Ba2WO3F4 (space group Cc, No. 9), hydrogen-for-oxygen substitution (site 2 of 3), sublattice concentration 1/12 by HSE06 → substitution energy E_sub 3.9 eV